[r²SCAN] AlMnCu2 Heusler alloy: total magnetic moment per atom = 0.94 μB per atom [measured: saturation moment per atom = 1 μB (extrapolated to 0 K)]
[r²SCAN] Ca3AsBr3 (space group Pm-3m): B_0 = 38 GPa
[r²SCAN] Co2Ge (space group Pnma), (210) surface: vacuum work function = 4.72 eV
[r²SCAN+rVV10] PdSe4S2I2 (space group P-1), (1-10) surface: γ_surf = 0.17 J/m^2
[r²SCAN] Ti2Ba3O7 (001) surface (space group I4/mmm): γ_surf = 0.40 J/m^2
[r²SCAN] Mg3ZnO4 (space group Pm-3m), (100) surface: γ_surf = 1.02 J/m^2
[r²SCAN] Mn2Pd3 (space group Cmcm), (001) surface: vacuum work function = 4.36 eV
[r²SCAN] Nd2MnGa6 (space group Fm-3m) (remark: 4f moments left out): maximum on-site magnetic moment = 3.19 Bohr magnetons, saturation magnetization = 0.18 T, absolute DOS spin polarization at E_F = 2 %, energy change from FM to the most stable non-FM ordering = 14 meV per magnetic atom